Calculated properties

When Pd at the In position (Pd_In) in cubic indium sesquioxide (indium site of S6 point symmetry, defect with charge +1 e) is calculated with PBEsol, the on-site force constant of Pd (softest direction) is 28.9 eV/Å², the on-site force constant of Pd (intermediate direction) is 35.4 eV/Å² and the on-site force constant of Pd (stiffest direction) is 35.4 eV/Å².